DFT results

Formula & Space group & Method & Computed band gap with spin-orbit coupling [eV] \\
\hline
GaSnSe$_2$ & I4/mcm, No. 140 & r2SCAN+rVV10 & 0.00 \\
Rb2BaInSb2 & Pmc21 & r2SCAN+rVV10 & 0.00 \\
MgAuBi & F-43m & r2SCAN+rVV10 & 0.00 \\
SrNiAu11 & C2/m & r²SCAN & 0.00 \\
BaMg$_3$Sn$_3$ & P2$_1$/m, No. 11 & HSE06 & 0.00 \\
HgSnS & Cmcm, No. 63 & HSE06 & 0.00 \\
Sn$_3$SeS$_3$ & P2$_1$/m, No. 11 & r2SCAN+rVV10 & 0.00 \\
Sr$_2$Au$_3$In & Fmmm, No. 69 & r²SCAN & 0.00 \\